Simulation summary

Calculations on In substituting for Ge in MgGa2GeN4 [Pmm2] (under +2% of biaxial strain in the (001) plane (on the ordered crystal's own axes), 1 in 4) with PET-OMat-S+D3(BJ) (machine-learned potential) yield a substitutional energy of 1.80 eV.
With PET-OMat-S (machine-learned potential), we obtain for Mn substituting for Ti in Hf2TiC3 [P-3m1] (1 in 4) a substitutional energy of 2.81 eV.
With PBE, we obtain for a Ru-for-Co substitution (site 2 of 2) in Co3 Ni1 Si8 [Fmmm, no. 69] (1-in-6 replacement) a substitutional energy of 0.77 eV.
Calculations on Si substituting for Al (site 1 of 4) in Al4PAs3 [R3m] (under +3% of biaxial strain in the (0001) plane ({111} on the underlying cubic axes), 1 in 16) with PBEsol yield a substitutional energy of 1.63 eV.
With PBEsol, we obtain for a Hf-for-La substitution in Ag1 La1 Pb5 [P4/mmm, no. 123] (1-in-4 replacement) a substitutional energy of 2.93 eV.
Calculations on a S-for-Se substitution (site 2 of 2) in AlSe (aluminum monoselenide) [P6̄m2, no. 187] (1-in-16 replacement) with rev-vdW-DF2 yield a substitutional energy of -0.50 eV.
Calculations on Zr substituting for La in LaRu3Si2 [P6/mmm] (1 in 9) with PBEsol (remark: doubtful: the cells may differ in a second way, such as a distortion that only some of them made, so their differences needn't come from the stated change) yield a substitutional energy of 0.00 eV.
With SevenNet-l3i5 (machine-learned potential), we obtain for B substituting for C (site 1 of 3) in Nb2CN [Pm] (1 in 6) a substitutional energy of -0.46 eV.
With PET-OMat-S (machine-learned potential), we obtain for an I-for-Te substitution (site 2 of 2) in Ga2 O1 S1 Te1 [Imm2, no. 44] (1-in-6 replacement) a substitutional energy of 0.23 eV.
With PBEsol, we obtain for Cl substituting for I in Th2SbO2I [P4mm] (1 in 4) a substitutional energy of -0.90 eV.
Calculations on As substituting for Sn in AuSn [Cmcm] (under -1.5% of biaxial strain in the (11-20) plane, 1 in 16) with optB88-vdW (remark: doubtful: it includes the strain energy of another functional's geometry) yield a substitutional energy of 0.66 eV.
With PBE+D3(BJ), we obtain for Br substituting for Te (site 3 of 3) in Sb4S3Te3 [P1] (1 in 9) a substitutional energy of -0.26 eV.